## two-atom system of uncharged Mo and Tc in free space, ΔE = E_pair − ΣE_atom, lowest electronic state identified
scalar-relativistic Hartree-Fock results
remark: not checked against measurements
interaction energy at a separation of 0.3 Å: 10734.6 eV
interaction energy at a separation of 0.35 Å: 7328.6 eV
interaction energy at a separation of 0.4 Å: 5176.2 eV
interaction energy at a separation of 0.45 Å: 3630.7 eV
interaction energy at a separation of 0.5 Å: 2622.5 eV
interaction energy at a separation of 0.6 Å: 1484.0 eV

## cubic scandium oxide, vacancy-assisted diffusion of substitutional Cl on O sites, path: the lowest for long-range travel, charge +3
DFT (PBEsol) results
remark: a rival form or path lies close; not checked against measurements
activation volume for migration (positive when the barrier increases with pressure): 3.5 Å³
minimum ∂Em/∂ε_biax over orientations, (001) plane, tensile strain positive: -171 meV/%
dE_m/dε for in-plane biaxial strain, (001) plane (ε > 0 in tension, max. over orientations): 44 meV/%
(∂Em/∂ε)_min over orientations, uniaxial stress along [110], tension positive: -164 meV/%
maximum strain derivative of the migration barrier over orientations, uniaxial stress along [110] (tensile strain positive): 34 meV/%

## CHCHC/Ru(101̄1) adsorption system
rev-vdW-DF2 results
remark: this method missed its lab check
formation energy relative to CH₄(g) and H₂(g): 2.12 eV

## t-ZrO₂:Y (P42/nmc) with 6.25% Y on the cation sublattice and 1.56% charge-compensating V_O on the O sublattice, polar-phase (111) in-plane lattice, ε∥ = +1%, this phase in its lowest-energy epitaxial orientation, single quasirandom Zr₃₀Y₂O₆₃ supercell
r²SCAN+rVV10 results
remark: not checked against measurements
shortest cell edge in the pseudocubic setting: 5.111 Å
second-longest pseudocubic lattice parameter: 5.121 Å
largest pseudocubic lattice parameter: 5.221 Å

## gaseous Hf(NH2)3(NMe2), name: triamido(dimethylamido)hafnium
ωB97X-D3(BJ) results
zero-point energy: 4.214 eV

## beta-silicon nitride in P6₃/m, Si-site Ag, total magnetic moment 4 μB for q = +1 and 3 μB for q = 0
DFT (r2SCAN) results
remark: the spin is unsure; one charge would lose its carrier to a band
mass-weighted structural difference ΔQ = (Σ mi ΔR_i²)^½ between charge states +1 and 0: 0.93 amu^½ Å
peak atomic displacement for the +1/0 charge-state pair: 0.07 Å

## amorphous GaZnO_x (Ga/Zn = 5/1), Ga atom (neighbours O at 1.81, 1.82 and 1.87 Å; nearest metal Ga at 2.80 Å; 1.83 Å from the defect) with the most spin in its sphere at an O vacancy holding one H (charge 0; as H on metal; the missing O was bonded to 2 Ga and 1 Zn; nearest metals Ga at 1.7 Å, Ga at 1.8 Å, Zn at 2.4 Å, Ga at 2.9 Å and Ga at 3.1 Å)
HSE06 on r²SCAN geometries results
remark: not checked against measurements; a learned potential made the glass; this method's Ga and In couplings were 30 to 70% too small in two measured radicals; the isotropic part lacks core polarization; this form is never the stable one in HSE06
⁶⁹Ga isotropic hyperfine coupling constant: 1134 MHz
smallest-magnitude ⁶⁹Ga A-tensor principal value: 1061 MHz
⁶⁹Ga HFC tensor principal value of intermediate magnitude: 1062 MHz
principal value of A(⁶⁹Ga) with the largest magnitude: 1279 MHz

## low-density amorphous InGaZnO₄ (5.53 g/cm³), O atom (bonded to 1 Ga and 3 Zn at 1.86 to 2.08 Å), defect-free quenched configuration #1
DFT (r2SCAN) results
remark: such values missed their lab check; a learned potential made the glass
¹⁷O QCC (C_Q): -2.42 MHz
asymmetry parameter η of the electric field gradient tensor: 0.16

## F on O's site in amorphous In2O3, charge -1, as a fluoride ion, with two electrons trapped near it, with F bonded to In at 2.10 Å, In at 2.20 Å
DFT (r2SCAN) results
remark: a learned potential made the glass; in a larger cell the conduction band may take its electrons
largest harmonic vibrational wavenumber with only the defect atoms free to move: 417 cm^-1
Bader charge q_Bader of that F: -0.80 e

## α-quartz SiO2(10-10) with 7.6 vicinal silanols per nm², reaction O-H* + SiMe3(NMe2) → O-SiMe3* + HNMe2 (first ligand exchange), 1.31 nm² cell
r²SCAN+rVV10 results
remark: other bonds change too
zero-point energy correction to the reaction energy from the separated reactants to the separated products: 0.03 eV

## clean NiSi(010) surface (indexed in Pnma with b as the shortest axis), P atom (bonded to 3 H, and to Ni of the surface) of intact adsorbed PH3, surface concentration Γ = 0.89 nm⁻²
RPBE ΔSCF on r²SCAN+rVV10 geometries results
remark: its lab check passed, but had no case like this; the thin slab distorts; the surface is metastable, as it has a lower form; at best metastable, as a reacted form is lower
phosphorus 2p3/2 electron binding energy below the Fermi level after calibration against a single experimental peak: 130.83 eV

## HNEtMe adsorbed on bare RuAl(110), undissociated, 1.00 molecules/nm²
vdW-DF2 results
remark: the same calculation in r2SCAN+rVV10 missed its lab check
adsorption energy E_ads (negative = exothermic): -0.93 eV